Compound & Symmetry & System & Functional & Remark & Result \\
\hline
Hf & No. 194 & Cu dissolved & RPBE on r²SCAN geometries & the same calculation in r2SCAN missed its lab check on differences between solutes & activation energy for vacancy-mediated diffusion at equilibrium, referenced to the most stable site 2.87 eV \\
nitrogen vacancy near the Al₂O₃/Al₀.₂₅Ga₀.₇₅N(0001) interface & - & 1.5 Å into the Al0.25Ga0.75N from interface 1, the Ga face, (0001), of Al0.25Ga0.75N against Al2O3, at a site bonded to 1 Al + 3 Ga, Fermi level at the VBM of Al0.25Ga0.75N, against N2 molecules & HISS & one site in one model; not checked against measurements & defect formation energy in charge state 0 4.93 eV; defect formation energy in charge state -1 8.81 eV; defect formation energy in charge state -2 13.69 eV; defect formation energy in charge state -3 18.59 eV \\
substitutional N at the O site in amorphous InGaZnO₄ & - & ½N₂ and ½O₂ reservoirs, electron chemical potential at the CBM, O site with Ga/Zn/In bonds of 1.89/1.95/2.12 Å in the defect-free cell & HISS & a learned potential made the glass; not checked against measurements, and a related check on crystals missed; one site in one model; includes a lasting rearrangement of the glass & formation energy in charge state +1 6.33 eV \\
amorphous mixed oxide of indium, gallium and zinc in the atomic proportions 5:1:3 & - & O atom (bonded to 4 In; 2.54 Å from the defect) at an O vacancy (charge +2; the missing O was bonded to 3 In and 1 Zn; nearest metals In at 2.3 Å, In at 2.3 Å, Zn at 2.6 Å, In at 2.6 Å and In at 3.7 Å) & LAK on r²SCAN geometries & such values missed their lab check; a learned potential made the glass & ¹⁷O C_Q 2.72 MHz \\